Computed values

Calculations on a Zn atom (neighbours O at 1.85, 1.86 and 2.04 Å; nearest metal Ga at 2.94 Å; 2.52 Å from the defect) at an O vacancy (charge +2; the missing O was bonded to 2 In, 1 Ga and 1 Zn; nearest metals Zn at 2.5 Å, In at 2.5 Å, Ga at 2.7 Å, In at 2.8 Å and Zn at 3.1 Å) in amorphous InGaZnO4 with LAK on r2SCAN geometries (remark: such values missed their lab check; a learned potential made the glass) yield a ⁶⁷Zn quadrupolar coupling constant C_Q of 49.3 MHz and an EFG tensor asymmetry of 0.79. Calculations on a Zn atom (bonded to 4 O; 3.39 Å from the defect) at interstitial H (charge -1; as H on metal; nearest metals In at 1.8 Å, In at 2.1 Å, In at 2.7 Å, Zn at 3.1 Å and Zn at 3.4 Å) in a-In-Zn-O (cation ratio In:Zn = 2:1) with r²SCAN (remark: such values missed their lab check; a learned potential made the glass; usually not the lowest form at this charge) yield a ⁶⁷Zn quadrupolar coupling constant C_Q of 21.6 MHz and an EFG tensor asymmetry of 0.68. Calculations on a Zn atom (bonded to 4 O; 2.44 Å from the defect) at interstitial H (charge -1; as a hydroxyl; nearest metals Zn at 2.4 Å, Zn at 2.5 Å, In at 2.6 Å, In at 2.8 Å and In at 3.0 Å) in In-Ga-Zn oxide (amorphous, 2:1:1 metal atomic ratio) with HSE06 on r2SCAN geometries (remark: such values missed their lab check; a learned potential made the glass; metals trap two of the electrons, and in HSE06 such forms are almost never as stable as charge +1) yield a ⁶⁷Zn quadrupolar coupling constant C_Q of 18.7 MHz. Calculations on a Zn atom (bonded to 4 O; to 5 O without the defect; 3.99 Å from the defect) at an O vacancy (charge 0; the missing O was bonded to 2 In, 1 Ga and 1 Zn; nearest metals Ga at 1.7 Å, Zn at 1.7 Å, In at 2.5 Å, In at 3.0 Å and Ga at 3.5 Å) in In-Ga-Zn oxide (amorphous, 5:1:3 metal atomic ratio) with HSE06 on r2SCAN geometries (remark: such values missed their lab check; a learned potential made the glass) yield a ⁶⁷Zn quadrupolar coupling constant C_Q of 19.2 MHz.